HSE06 run on single Bi atom adsorbed on a suspended 2H-WS2 monolayer (remark: not checked against measurements) finished: binding energy of the free neutral atom to the sheet (positive if bound) = 0.04 eV